DFT results

Task: estimate the HSE06-D3(BJ)//r2SCAN+rVV10 result for the etch step (*N)2(*NH)TiF + H2O(g) → (*N)2TiF(OH)···*NH2 (H2O adding across the Ti-N back bond (to *NH); Ti in place of the reacting Si atom) on β-Si3N4(0001) with 6.0 NH2 and 6.0 NH per nm² (1.50 nm² cell) (remark: r2SCAN+rVV10 missed its lab check on barriers).
Answer: energy barrier from the adsorbed reactants to the transition state 0.76 eV, saddle-point energy relative to the separated-reactant asymptote 0.25 eV and activation energy of the reverse reaction 0.59 eV

Q: What does harmonic transition-state theory on RPBE//rev-vdW-DF2 give for the surface reaction HF(ads) → F(ads) + H(ads) on Si-terminated TaSi₂(10-12)?
A: The log10(kf/s⁻¹) at 200 °C is 8.3, the log10(kf/s⁻¹) at 300 °C is 8.8, the log10(kf/s⁻¹) at 400 °C is 9.2, the log10(k_rev/s⁻¹) at 300 °C, per site at unit coverages is -0.2 and the log10 of the reactive sticking coefficient at 300 °C is -4.5.

Q: What does HSE06 (partly with r2SCAN force constants) + T-matrix give for the point defect Br_O in corundum (alumina) (defect charge of +1) (remark: not checked against measurements; the defect's scattering is probably a little low; a weak resonance can come from the cell's size)?
A: The phonon frequency at the scattering resonance is 4.0 THz.

Task: estimate the PBE0-D3(BJ)//ωB97X-D3(BJ) result for the gas-phase dissociation HfCpBr3 → HfBr3 + Cp (remark: not checked against measurements).
Answer: bond cleavage energy at 0 K 4.49 eV

Task: estimate the binary-encounter-Bethe (BEB) theory on Hartree-Fock orbitals with an ωB97M-V threshold result for gaseous SiMeEt (name: ethyl(methyl)silicon) (remark: not checked against measurements).
Answer: total electron-impact ionization cross section at 70 eV 12.4 Å², total electron-impact ionization cross section at 100 eV 11.8 Å², total electron-impact ionization cross section at 200 eV 8.98 Å², total electron-impact ionization cross section at 500 eV 5.11 Å² and total electron-impact ionization cross section at 1000 eV 3.06 Å²

Q: What does TASK give for an O vacancy with added H near the interface of HfO2 on Si(001) (0.3 Å into the amorphous HfO2 from interface 1, the upper (001) face of Si against HfO2) (remark: one site in one model; one charge is only metastable; the passivant doesn't stay bonded at the defect; its depth differs with its charge; the same calculation in HSE06 missed its lab check)?
A: The thermodynamic transition level ε(+1/0) relative to the Si valence band maximum is 1.46 eV.

Q: What does r²SCAN give for a Zn atom (bonded to 5 O at 2.05 to 2.31 Å) in amorphous phase of In-Ga-Zn-O with 1:1:2 cation stoichiometry (pristine structure from quench run 5) (remark: such values missed their lab check; a learned potential made the glass)?
A: The C_Q (e²qQ/h) of ⁶⁷Zn is -14.3 MHz and the quadrupole asymmetry parameter η is 0.78.

Task: estimate the rev-vdW-DF2 result for the dissociation step *MoO₂(C₂H₄)Br → *MoO₂Br + *C₂H₄ on the (110) facet of Mo (remark: this method missed its lab check).
Answer: transition-state energy relative to the adsorbed reactant 0.49 eV

Task: estimate the r²SCAN result for the O-site N dopant in a-InGaZnO₄ (3 K/ps quench) (at EF = E_CBM, against ½N₂ and ½O₂) (remark: a learned potential made the glass; not checked against measurements, and a related check on crystals missed; a single hole may be bound too weakly).
Answer: σ(E_f) over sites, q = 0 0.19 eV

Task: estimate the r2SCAN+rVV10 result for a slab model of the orthorhombic Pca21 Hf₀.₅Zr₀.₅O₂ (011) surface (free-standing, 8 cation layers) (P ∥ c, alt. Hf/Zr planes, O swapped for 2 F on both sides, 2× per side per 37 Å²) (remark: not checked against measurements).
Answer: vertical distance from cation layer 7 to cation layer 8, counted from the surface with positive bound charge 1.764 Å

Task: estimate the rev-vdW-DF2 result for CoH(PF₃)₃ adsorbed on (100)-oriented CoSi with Co/Si termination after predeposition of 15.4 Si atoms/nm² (periodic surface cell of 1.56 square nanometres) (remark: this method missed its lab check on clean surfaces; the layer is metastable).
Answer: E_f (vs. Co(s), HF(g), PH₃(g), H₂(g)) -7.25 eV and change in adsorption energy relative to the clean surface (positive = weaker binding) 0.48 eV

Q: What does r²SCAN give for O interstitial in amorphous In-Ga-Zn-O (In:Ga:Zn = 1:3:6) (at a site where it rests at charge 0 as a peroxide ion, with O bonded to Ga at 1.94 Å, Ga at 1.97 Å, Zn at 2.35 Å, and O bonded to Zn at 2.06 Å, Zn at 2.32 Å, Zn at 2.49 Å) (remark: a learned potential made the glass; not checked against measurements, and a related check on crystals missed; a single hole may be bound too weakly; one site in one model; a lower form of another sort isn't counted; the holes would rather be in the valence band)?
A: The effective correlation energy U_eff is -0.40 eV.

Q: What does RPBE at r2SCAN's lattice give for In on Si's site next to interstitial C in diamond cubic Si (Fd-3m) (charge -1, Cs symmetry)?
A: The C–Si separation averaged over 3 neighbours of the defect's carbon atom (64-site supercell, single-k-point sampling) is 1.781 Å.

Task: estimate the r2SCAN + a Boltzmann size-effect model result for Ru₂Si (Pnma) ((011)-oriented single crystal, current direction [100], completely diffuse boundary scattering at the surfaces) (remark: not checked against measurements; its bulk resistivity comes from a calculation that missed its lab check).
Answer: 295 K resistivity of a square nanowire, 5 nm × 5 nm cross-section 93.4 uOhm cm, 295 K resistivity of a square nanowire, 10 nm × 10 nm cross-section 74.7 uOhm cm and 295 K resistivity of a square nanowire, 20 nm × 20 nm cross-section 65.6 uOhm cm

Q: What does ωB97M-V without VV10//ωB97X-D3(BJ) give for gaseous AsH2I (name: iodoarsine)?
A: The permanent electric dipole moment is 1.64 D.

Q: What does r2SCAN with HSE06 band edges give for the point defect Alᵢ in bixbyite dysprosium oxide (best-case growth conditions for incorporation, μ_Al = -0.28 eV with the elemental standard state as zero) (remark: a lower state may be missing; an unsure finite-size correction; the guest's 4f shell is frozen; not checked against measurements)?
A: The defect formation energy at the valence band maximum (q = +3) is -8.66 eV and the defect formation energy E^f for a mid-gap Fermi level is -0.48 eV.